Task: estimate the DFT-r2SCAN result for a nearest-neighbor V<sub>S</sub>–C<sub>S</sub> pair in 2H-molybdenum disulphide (P6<sub>3</sub>/mmc, hexagonal) (2H polytype, at the measured lattice, charge -2, C3v symmetry, local vibrational mode: the highest of 2, 2-fold degenerate).
Answer: isotope shift of the harmonic wavenumber (¹³C in place of ¹²C at the defect's C) -25.9 cm-1

Task: estimate the HSE06 + Boltzmann transport with a constant mean free path result for Sc3GaC (Pm-3m) (r2SCAN structure) (remark: the same calculation in r2SCAN missed its lab check; its Fermi surface is small, so slight doping could change this greatly).
Answer: ordinary weak-field Hall coefficient at 295 K (negative if electron-like) -175 ×10⁻¹⁰ m³/C

Task: estimate the DFT-r2SCAN result for an O atom (bonded to 2 In and 1 Zn; 3.91 Å from the defect) at an O vacancy (charge +2; the missing O was bonded to 2 In and 1 Ga; nearest metals In at 2.1 Å, In at 2.3 Å, Ga at 2.7 Å, Ga at 3.3 Å and Ga at 3.9 Å) in amorphous InGaZnO4 of low density (4.75 g/cm³) (remark: such values missed their lab check; a learned potential made the glass).
Answer: quadrupole coupling C_Q of ¹⁷O 4.01 MHz and field-gradient asymmetry η 0.62

Q: What does LAK on r2SCAN geometries give for an In atom (bonded to 5 O; 3.00 Å from the defect) at interstitial H (charge -1; as a hydroxyl; nearest metals Zn at 2.7 Å, In at 2.8 Å, In at 2.8 Å, In at 2.8 Å and Zn at 2.9 Å) in non-crystalline In–Ga–Zn oxide with [In]:[Ga]:[Zn] = 5:1:3 (remark: such values missed their lab check, which had only other elements; a learned potential made the glass; it may ionize in a larger cell; metals trap two of the electrons, and in HSE06 such forms are almost never as stable as charge +1; includes a lasting rearrangement of the glass)?
A: The quadrupole coupling C_Q of ¹¹⁵In is -158 MHz.

Q: What does r2SCAN+rVV10 give for tetrakis(dimethylamido)hafnium adsorbed on a full inhibitor layer of butylphosphonic acid (bound by BuPO3H2 → PC4H10O3* + ½ H2; 5.4 per nm²), less one molecule per cell, on bare W(110) (1.48 nm² cell) (remark: the reference layer relaxed to a lower form)?
A: The shortest distance from the molecule's Hf to an inhibitor's H is 3.12 Å, the height of the precursor's Hf above the undisturbed layer's top heavy atom is 3.0 Å and the net Bader charge of the adsorbed molecule is 0.01 e.

Task: estimate the r2SCAN-D4//ωB97X-D3(BJ) result for the gas-phase dissociative electron attachment e⁻ + WOCl4(SMe2) → WCl4(SMe2)⁻ + O (remark: not checked against measurements).
Answer: thermochemical threshold energy at 0 K 4.11 eV

Q: What does r2SCAN+rVV10//rev-vdW-DF2 give for the dissociation of adsorbed Mo(PF<sub>3</sub>)<sub>3</sub> into adsorbed Mo(PF<sub>3</sub>)<sub>2</sub> and PF<sub>3</sub> on the Si-terminated (112) surface of tetragonal MoSi<sub>2</sub> (remark: this method puts whole depositions too far uphill)?
A: The reaction energy (each species adsorbed separately) is 0.29 eV.

Q: What does DFT-r2SCAN give for Ge on Al's site next to interstitial H in alpha-Al2O3 (R-3c) (charge -2) (remark: such values missed their lab check)?
A: The initial-state O 1s binding-energy shift from the perfect crystal (mean over 3 atoms 2.0 Å from the defect's centre) is -1.24 eV, the initial-state O 1s binding-energy shift from the perfect crystal (mean over 3 atoms 2.6 Å from the defect's centre) is -0.79 eV, the initial-state O 1s binding-energy shift from the perfect crystal (mean over 3 atoms 3.2 Å from the defect's centre) is -1.73 eV and the initial-state O 1s binding-energy shift from the perfect crystal (one atom 4.2 Å from the defect's centre) is -0.93 eV.

Task: estimate the r2SCAN+rVV10 result for a surface Al atom (bonded to 6 Ru and 3 Al, and to F of the adsorbate; level with the adsorbate-free surface's top heavy atom; one of 3 alike) beside reacted SF4 (split into FS (on Ru), F (on Al) and 2 × F (on Al and Ru)) on pristine RuAl(110) (coverage 1.00 per nm²) (remark: other products may be lower).
Answer: shortest bond length Al-Ru 2.47 Å, longest bond length Al-Ru 2.70 Å, shortest bond length Al-Al 2.90 Å, longest bond length Al-Al 2.99 Å and bond length Al-F (to the adsorbate) 1.77 Å

Task: estimate the rev-vdW-DF2//r2SCAN+rVV10 result for the reaction N-H* + SiMe3(NMe2) → N-SiMe3* + HNMe2 (SiMe3(NMe2) = (dimethylamino)trimethylsilane) on (111) face of TiN with a complete NH adlayer in the bulk-continuation nitrogen sites (0.93 nm² cell) (remark: r2SCAN+rVV10 missed its lab check on barriers).
Answer: activation barrier (from the adsorbed state) 2.47 eV and transition-state energy (relative to the separated reactants) 1.89 eV

Q: What does RPBE on r2SCAN geometries give for Sc on Cu's site at the top of the slip by 1/2[1-10] on (110) in copper (Cu) (Fm-3m, cubic) (remark: not checked against measurements; the reference site may not be converged)?
A: The segregation energy (on the site nearest the fault plane, negative if bound) is -0.226 eV.

Task: estimate the DFT-HSE06 result for Sb<sub>Si</sub> in sinoite (disilicon dinitride oxide) (in its lowest form at each charge) (remark: not checked against measurements).
Answer: relaxation volume (charge 0) 11.0 Å³

Q: What does rev-vdW-DF2 on r2SCAN+rVV10 geometries give for the reaction Si-C + H2S → Si-SH + H-C of one molecule with one Si-C bond in hydrogenated amorphous silicon carbon nitride (SiCN:H) with 39 at.% H (model composition Si<sub>36</sub>N<sub>22</sub>C<sub>28</sub>H<sub>54</sub>) (at one 1.92 Å bond picked for a low transition state, with the attacked Si bonded to 2 N and 2 C, and the leaving C to 1 H and 3 Si at angles of 93°, 102° and 146° to the bond) (remark: not checked against measurements; the glass is a bond-switching model)?
A: The energy of the molecule beside the bond before it reacts (relative to the free gas and the empty glass) is -0.47 eV.

Q: What does DFT-r2SCAN give for a nearest-neighbor O<sub>i</sub>–N<sub>i</sub> pair in silicon (Si) (charge +1, Cs symmetry, local vibrational mode: the 3rd highest of 6)?
A: The isotope shift of the harmonic wavenumber (¹⁵N in place of ¹⁴N at the defect's N) is -1.4 cm-1, the isotope shift of the harmonic wavenumber (¹⁸O in place of ¹⁶O at the defect's O) is -32.5 cm-1 and the isotope shift of the harmonic wavenumber (³⁰Si in place of ²⁸Si at a Si 1.74 Å from the defect's N) is -2.4 cm-1.

Task: estimate the harmonic transition-state theory on rev-vdW-DF2 result for the reaction Rh(cod)(Cp)* → Rh(cyclo[CH2CH2CHCHCH2CHCHCH])(Cp)* + H* on Rh(111) precovered with 3.8 NH per nm² (1.57 nm² cell, cod: 1,5-cyclooctadiene) (remark: this method missed its lab check on clean surfaces' barriers; may be too fast, as any rise to the separated fragments isn't counted).
Answer: log10 of the forward rate constant in s⁻¹ (200 °C) 7.8, log10 of the forward rate constant in s⁻¹ (300 °C) 8.8 and log10 of the forward rate constant in s⁻¹ (400 °C) 9.5

Task: estimate the LAK on r2SCAN geometries result for InGaZnO4 (R3m) with Zr on 11.1% of the Zn sites (1.4×10²¹ cm⁻³) (crystal with Ga and Zn in separate layers, periodic array of neutral dopants, at the undoped r2SCAN lattice, no spin-orbit coupling) (remark: not checked against measurements).
Answer: mean energy of the Zr d level in the conduction band (above the valence band edge) 4.99 eV, bottom of the Zr d level in the conduction band (above the valence band edge) 4.81 eV, top of the Zr d level in the conduction band (above the valence band edge) 5.14 eV, filling of the Zr d level in the conduction band 0.0 % and share on Zr of the Zr d level in the conduction band 63 %

Q: What does PBEsol ΔSCF on r2SCAN+rVV10 geometries give for an S atom (bonded to H and C, and to 2 Co of the surface) of intact adsorbed MeSH on bare Co(0001) (coverage 1.19 per nm²) (remark: its lab check passed, but had no case like this; at best metastable, as a reacted form is lower)?
A: The core-level S 2p3/2 binding energy (from the Fermi level, calibrated to one measured line) is 163.91 eV.

Q: What does rev-vdW-DF2 on r2SCAN+rVV10 geometries give for one Pt atom on free-standing single-layer h-BN with a one-ring hole of six atoms, mono-H-terminated at its 6 rim atoms (remark: not checked against measurements; a trap on the path costs more to leave; the highest hop lies on one face, not in the crossing)?
A: The barrier to pass through the sheet from where it lands is 0.56 eV.

Task: estimate the ωB97M-V//r2SCAN+rVV10 with a CCSD(T) cluster correction result for the etch step (*O)2SiF2 + HF(g) + H2O(g) → (*O)SiF3 + *OH + H2O(g) (HF breaking the Si-O back bond, with H2O as the proton's relay) on amorphous SiO<sub>2</sub> (4.1 OH/nm²) (at a site where one Si atom starts bonded to F at 1.58, F at 1.58, O at 1.59, O at 1.61 Å, 1.45 nm² cell) (remark: not checked against measurements; one patch of a glass that a learned potential made; one site of one small amorphous model; the reference surface relaxed to a lower form; the surface is metastable, as it has a lower form).
Answer: co-adsorption energy of both molecules before reaction (negative if bound) -1.13 eV, reaction energy (from the separated reactants to the separated products) -0.31 eV and reaction energy (from the separated reactants to the adsorbed products, before desorption) -0.98 eV

Q: What does DFT-r2SCAN give for Si on Ca's site paired with one Ca vacancy in calcium monosilicide (CaSi) (Cmcm, orthorhombic) (remark: not checked against measurements; a lower path may exist; uses lower magnetic states in which it wasn't relaxed)?
A: The migration volume (along c) is -3.4 Å³, the Vineyard attempt frequency (along c) is 23 THz and the magnitude of the saddle's imaginary frequency (along c) is 5.6 THz.

Task: estimate the r2SCAN+rVV10 result for one Hf atom on free-standing monolayer 1T-SnS2 with one S vacancy in the upper face (remark: this method missed its lab check; may not be converged; the highest hop lies on one face, not in the crossing).
Answer: energy relative to the free atom (at the transition state for passing through) -6.15 eV, energy relative to bulk Hf (at the transition state for passing through) 0.54 eV and energy relative to an adatom on the pristine sheet (at the transition state for passing through) 0.46 eV

Q: What does vdW-DF2 give for thiophene adsorbed on bare Mo(110) (coverage 0.89 per nm², intact) (remark: the same calculation in r2SCAN+rVV10 missed its lab check; at best metastable, as a reacted form is lower in r2SCAN+rVV10)?
A: The adsorption energy (negative if bound) is -1.23 eV.

Q: What does HSE06 on r2SCAN geometries give for an O atom (bonded to 1 In, 1 Ga and 1 Zn; 3.16 Å from the defect) at interstitial H (charge -1; as a hydroxyl; nearest metals In at 2.6 Å, In at 2.6 Å, In at 2.8 Å, Zn at 3.1 Å and In at 3.2 Å) in amorphous In-Ga-Zn oxide (In:Ga:Zn = 2:2:1) (remark: such values missed their lab check; a learned potential made the glass; metals trap two of the electrons, and in HSE06 such forms are almost never as stable as charge +1; includes a lasting rearrangement of the glass)?
A: The quadrupole coupling C_Q of ¹⁷O is 4.59 MHz.

Q: What does ωB97M-V//ωB97X-D3(BJ) give for dissociative electron ionisation of isolated GeH(NH<sub>2</sub>)<sub>2</sub> (products: GeH(NH<sub>2</sub>), NH<sub>2</sub>⁺, 2 e⁻) (remark: not checked against measurements)?
A: The thermochemical threshold energy at 0 K is 12.90 eV.

Task: estimate the HSE06 at r2SCAN's lattice result for a nearest-neighbor H<sub>i</sub>–H<sub>i</sub> pair in monoclinic zirconium dioxide (P2<sub>1</sub>/c, monoclinic) (charge 0, C1 symmetry, local vibrational mode: the highest of 4, mainly a stretch of H-H).
Answer: harmonic wavenumber 4275 cm-1

Task: estimate the optB88-vdW//rev-vdW-DF2 result for Ti(C<sub>2</sub>H<sub>5</sub>)Cl<sub>3</sub>* ⟶ Ti(C<sub>2</sub>H<sub>4</sub>)Cl<sub>3</sub>* + H* at the Al-terminated (110) facet of γ-phase TiAl (remark: the same calculation in rev-vdW-DF2 missed its lab check; further bonds break past the saddle).
Answer: activation barrier from the adsorbed reactant 0.89 eV

Q: What does DFT (LDA) give for monoclinic HfO<sub>2</sub>, space group P21/c, with Y on 9.38% and P on 9.38% of cation sites (stress-free, one quasi-random Hf26Y3P3O64 cell)?
A: The mean static permittivity (at fixed strain) is 17.0, the lowest principal static permittivity (at fixed strain) is 14.9, the middle principal static permittivity (at fixed strain) is 15.9 and the highest principal static permittivity (at fixed strain) is 20.2.

Q: What does scalar-relativistic r2SCAN give for an isolated system of one neutral chlorine atom and one neutral zirconium atom (lowest electronic state found)?
A: The highest occupied orbital energy (0.6 Å apart) is -3.05 eV, the highest occupied orbital energy (0.7 Å apart) is -2.60 eV, the highest occupied orbital energy (0.8 Å apart) is -2.86 eV, the highest occupied orbital energy (0.9 Å apart) is -3.22 eV, the highest occupied orbital energy (1 Å apart) is -3.39 eV and the highest occupied orbital energy (1.1 Å apart) is -2.68 eV.

Task: estimate the optB86b-vdW result for 4L WSe<sub>2</sub> (AbA/BcB/AbA/BcB) (sites lettered from the bottom, anions in capitals) (remark: not checked against measurements).
Answer: mean electrostatic potential at layer 2's atoms minus layer 1's (from the bottom) -39.1 mV, mean electrostatic potential at layer 3's atoms minus layer 2's (from the bottom) 47.4 mV and mean electrostatic potential at layer 4's atoms minus layer 3's (from the bottom) -57.1 mV

Task: estimate the scalar-relativistic PBE0 result for an isolated pair of neutral Sc and La atoms (lowest electronic state found, spin-unrestricted) (remark: unlike r2SCAN's).
Answer: net number of unpaired spins (1.8 Å apart) 0.00 and net number of unpaired spins (2.4 Å apart) 0.00

Task: estimate the ωB97M-V//PBE0-D3(BJ) result for gaseous VMeCl3.
Answer: ground-state spin multiplicity 2

Task: estimate the HSE06 (partly with r2SCAN force constants) + T-matrix and Boltzmann transport result for Cd<sub>C</sub> in 3C-silicon carbide (F-43m, cubic) (charge +4, no free-carrier scattering) (remark: the same calculation in r2SCAN missed its lab check on dopants that give free carriers; the defect's scattering is probably a little low; from a small supercell, whose images affect the defect strongly; rough, as an atom is too loosely held to be harmonic).
Answer: threshold defect concentration (lowering the lattice thermal conductivity at 300 K by 10%) 2.7e+18 cm⁻³ and threshold defect concentration (lowering the lattice thermal conductivity at 300 K by 50%) 4.4e+19 cm⁻³